Within LAK on r²SCAN geometries, an H atom (neighbours Zn at 1.63 Å (which has 3 O), Ga at 1.90 Å (4 O); nearest O at 2.46 and 2.55 Å) at interstitial H (charge -1; as H on metal; nearest metals Zn at 1.6 Å, Ga at 1.9 Å, Zn at 2.7 Å, Zn at 3.0 Å and Zn at 3.6 Å) in amorphous InGaZnO4 (remark: such values missed their lab check, which had only other elements; a learned potential made the glass; usually not the lowest form at this charge) is found to have a ²H quadrupole coupling constant C_Q of 0.060 MHz and a η$_Q$ of 0.42.
Within HSE06, a copper-for-silicon substitution (Cu$_{Si}$) in α-quartz silicon dioxide (P3$_2$21) (charge -1, spin 1, about C2 symmetry) is found to have a summed spin population Σρ(Cu) of 1.15 electrons, a summed spin population Σρ(O) of 0.82 electrons and a summed spin population Σρ(Si) of 0.03 electrons.